non-crystalline HfO<sub>2</sub> with 6.7 surface OH groups per square nanometer, reaction Hf(NMe2)4 → HfC8H24N4(H)* (in which the surface's O-H bond parts, with what it took from the surface in brackets; Hf(NMe2)4 = tetrakis(dimethylamido)hafnium) at a full inhibitor layer of iodoethane (bound by EtI → C2H5* + I*; 1.7 per nm²), 1.19 nm² cell, gas at 10 Pa; transition-state theory on HSE06-D3(BJ)//r2SCAN+rVV10 (remark: not checked against measurements; crowded by its periodic images; from a constrained structure, not a true saddle; one patch of a glass that a learned potential made; other bonds change too; the product can fall back, so it assumes a further step that takes 1 s; with estimated vibrations); log10 of the net rate per site in s⁻¹ at 150 °C, ignoring competing reactions 2.3; log10 of the net rate per site in s⁻¹ at 250 °C, ignoring competing reactions -2.1; log10 of the net rate per site in s⁻¹ at 350 °C, ignoring competing reactions -5.1
amorphous SiO<sub>2</sub> with a surface F density of 4.1 nm⁻², reaction HfCl4 → HfCl3* + Cl* (opening one of the surface's Si-O bonds), 1.45 nm² cell, gas at 10 Pa; transition-state theory on ωB97M-V//r2SCAN+rVV10 (remark: r2SCAN+rVV10 missed its lab check on sticking probabilities; one patch of a glass that a learned potential made; the product can fall back, so it assumes a further step that takes 1 s; the slab has a lower form; with estimated vibrations); log10 of the net rate per site in s⁻¹ at 150 °C, ignoring competing reactions -7.6; log10 of the net rate per site in s⁻¹ at 250 °C, ignoring competing reactions -8.1; log10 of the net rate per site in s⁻¹ at 350 °C, ignoring competing reactions -8.9; log10 of the net rate per site in s⁻¹ at 450 °C, ignoring competing reactions -9.5
a-Si<sub>3</sub>N<sub>4</sub> slab terminated by NH<sub>2</sub> (4.3 nm⁻²) and NH (4.3 nm⁻²), reaction MoO2Br2 → MoO2Br2* (in which the surface's Si-N bond parts), 1.16 nm² cell, gas at 10 Pa; transition-state theory on HSE06-D3(BJ)//r2SCAN+rVV10 (remark: r2SCAN+rVV10 missed its lab check on sticking probabilities; its edge-sharing tetrahedra may be unusually reactive; one patch of a glass that a learned potential made; the product can fall back, so it assumes a further step that takes 1 s; the slab has a lower form; with estimated vibrations); log10 of the net rate per site in s⁻¹ at 150 °C, ignoring competing reactions -1.7; log10 of the net rate per site in s⁻¹ at 250 °C, ignoring competing reactions 0.1; log10 of the net rate per site in s⁻¹ at 350 °C, ignoring competing reactions -0.3; log10 of the net rate per site in s⁻¹ at 450 °C, ignoring competing reactions -2.0
non-crystalline Al<sub>2</sub>O<sub>3</sub> with 7.2 surface OH groups per square nanometer, reaction MoCl5 → MoCl4* + Cl* at a full inhibitor layer of CF3C2H4SH (bound by CF3C2H4SH + OH* → C3H4SF3* + H2O; 2.7 per nm²), less one molecule per cell,, 1.11 nm² cell, gas at 10 Pa; transition-state theory on optB88-vdW//r2SCAN+rVV10 (remark: not checked against measurements; a product has no bond to the surface, and might desorb; from a constrained structure, not a true saddle; one patch of a glass that a learned potential made; other bonds change too; the product can fall back, so it assumes a further step that takes 1 s; the slab has a lower form; with estimated vibrations); log10 of the net rate per site in s⁻¹ at 250 °C, ignoring competing reactions -1.2; log10 of the net rate per site in s⁻¹ at 400 °C, ignoring competing reactions 1.1; log10 of the net rate per site in s⁻¹ at 550 °C, ignoring competing reactions -0.4
amorphous TiO2 with 4.1 OH per nm², reaction O-[C6H11]* + MoCl5 → O-MoCl4* + [C6H11]Cl at a full inhibitor layer of 3-hexyne (bound by hexyne + H* → C6H11*; 2.7 per nm²), 1.46 nm² cell, gas at 10 Pa; transition-state theory on optB88-vdW//r2SCAN+rVV10 (remark: not checked against measurements; an unconfirmed saddle; one patch of a glass that a learned potential made; the separated products may be too high; with estimated vibrations); log10 of the net rate per site in s⁻¹ at 250 °C, ignoring competing reactions -4.8; log10 of the net rate per site in s⁻¹ at 400 °C, ignoring competing reactions -4.1; log10 of the net rate per site in s⁻¹ at 550 °C, ignoring competing reactions -3.6
bare Ru(0001), reaction HfCl4 → HfCl3* + Cl* at a full inhibitor layer of isopropanol (bound by iPrOH → C3H7O* + ½ H2; 3.8 per nm²), less one molecule per cell,, 1.57 nm² cell, gas at 10 Pa; transition-state theory on r2SCAN+rVV10 (remark: not checked against measurements; a higher saddle may lie on the way; no saddle was found; the inhibitors move aside, over an unknown barrier; the product can fall back, so it assumes a further step that takes 1 s; the products lie above the transition state; with estimated vibrations); log10 of the net rate per site in s⁻¹ at 150 °C, ignoring competing reactions -12.7; log10 of the net rate per site in s⁻¹ at 250 °C, ignoring competing reactions -10.2; log10 of the net rate per site in s⁻¹ at 350 °C, ignoring competing reactions -8.6
bare Cu(111), reaction Mo(MeCp)(CO)2(NO) → O* + C8H7MoNO2* (Mo(MeCp)(CO)2(NO) = dicarbonyl(methylcyclopentadienyl)(nitrosyl)molybdenum), 0.88 nm² cell, gas at 10 Pa; transition-state theory on r2SCAN+rVV10 (remark: this method missed its lab check on sticking probabilities; with estimated vibrations); log10 of the net rate per site in s⁻¹ at 150 °C, ignoring competing reactions 4.0; log10 of the net rate per site in s⁻¹ at 250 °C, ignoring competing reactions 3.5; log10 of the net rate per site in s⁻¹ at 350 °C, ignoring competing reactions 2.7; log10 of the net rate per site in s⁻¹ at 450 °C, ignoring competing reactions 2.0
clean W(110) surface, reaction [C4H4S]* + Mo(CO)6 → [C4H4S]Mo(CO)5* + CO at a full inhibitor layer of thiophene (bound by thiophene → C4H4S*; 2.7 per nm²), 1.48 nm² cell, gas at 10 Pa; transition-state theory on optB88-vdW//r2SCAN+rVV10 (remark: not checked against measurements; from a constrained structure, not a true saddle; other bonds change too; the top may be a constrained point on the way into the layer; with estimated vibrations); log10 of the net rate per site in s⁻¹ at 150 °C, ignoring competing reactions -3.4; log10 of the net rate per site in s⁻¹ at 250 °C, ignoring competing reactions -3.2; log10 of the net rate per site in s⁻¹ at 350 °C, ignoring competing reactions -3.0
clean Mo(110) surface, reaction MoCl5 → MoCl4* + Cl* at a full inhibitor layer of bis(dimethylamino)dimethylsilane (bound by SiMe2(NMe2)2 → SiC6H17N2* + ½ H2; 2.0 per nm²), 1.54 nm² cell, gas at 10 Pa; transition-state theory on r2SCAN+rVV10 (remark: not checked against measurements; from a constrained structure, not a true saddle; other bonds change too; the adsorbed precursor is ionized, so this holds only at about one per cell; the inhibitors move aside, over an unknown barrier; with estimated vibrations); log10 of the net rate per site in s⁻¹ at 250 °C, ignoring competing reactions 4.1; log10 of the net rate per site in s⁻¹ at 400 °C, ignoring competing reactions 4.1; log10 of the net rate per site in s⁻¹ at 550 °C, ignoring competing reactions 4.0
pristine (100) surface of TiN, reaction Mo(NtBu)2(NMe2)2 → Mo(NtBu)2(NMe2)* + NMe2* (Mo(NtBu)2(NMe2)2 = bis(tert-butylimido)bis(dimethylamido)molybdenum) at a full inhibitor layer of butylphosphonic acid (bound by BuPO3H2 → PC4H10O3* + ½ H2; 5.6 per nm²), less one molecule per cell,, 1.78 nm² cell, gas at 10 Pa; transition-state theory on rev-vdW-DF2//r2SCAN+rVV10 (remark: not checked against measurements; from a constrained structure, not a true saddle; the final products' energy is unknown; with estimated vibrations); log10 of the net rate per site in s⁻¹ at 150 °C, ignoring competing reactions -89.2; log10 of the net rate per site in s⁻¹ at 250 °C, ignoring competing reactions -73.5; log10 of the net rate per site in s⁻¹ at 350 °C, ignoring competing reactions -62.9